Simulation summary

ωB97M-V/SMD//B3LYP-D4 run on first intermediate in the aqueous cleavage of the Si-O bond of Si(OSiH3)2F-OSiH3 (a cluster model of SiO2) by F⁻, 3 further explicit waters, etchant at 1 mol/L, associative path; at this point: adduct finished: WBI(Si–O_leaving) = 0.66, partial charge on the central Si from IAO population analysis = 1.93 e, IAO charge on the leaving O = -1.00 e
rev-vdW-DF2//r²SCAN+rVV10 run on SiH4 on fluorinated r-TiO2(110) with terminal and bridging F densities of 5.2 and 5.2 nm⁻², coverage 0.87 per nm², reacted: split into SiH2F2 (with F2 from the surface, unbound) and H2 (unbound), 2 Si-H bonds opened and 1 H-H bond formed (remark: not checked against measurements; electrons probably enter the slab's conduction band, so it's sensitive to the cell and method; depends on the slab's thickness; the surface is metastable, as it has a lower form; other products may be lower) finished: reactive adsorption energy E_ads vs. gas-phase adsorbate (more negative = stronger binding) = -2.35 eV